thermal ALD of TiSi2 on Si-terminated C49-TiSi2(021) (axes a < c < b) from Ti(N(CH3)2)3Cp, then SiHCl3, then H2, doses: 10 Pa for 2 s then 100 Pa for 10 s then 100 Pa for 10 s, with 5 s purges by a mean-field microkinetic model on r2SCAN+rVV10//rev-vdW-DF2 (worse than guessing on published processes) (remark: this model missed its lab check; the model has no sink for the precursor's carbon, so any that stays limits growth; some by-products' volatility is assumed; no growth of TiSi2, with solid TiN favoured; that may be false, as this functional puts deposition too far uphill) → net Si loading per cycle at T = 100 °C 0.013 atoms/nm², net Ti loading per cycle at T = 100 °C 0.00 atoms/nm²